Formula  Case  Functional  Remark  (+2/+1) charge transition level above the VBM of 4H-SiC [eV]  EC − E(+2/+1) for 4H-SiC [eV]  Thermodynamic transition level ε(+2/+1) relative to the valence band maximum of amorphous SiO2 [eV]  CTL (+2/+1) depth below the a-SiO2 CBM [eV]
near-interface carbon interstitial in SiO2/4H-SiC(1-100)  0.1 Å into the amorphous SiO2 from interface 1, bonded to 1 C + 1 O + 1 Si at charge +2, bonded to 1 C + 3 Si at charge -2  HSE06  one site in one model; a metastable level; this method missed its lab check  1.02  2.12  3.17  4.30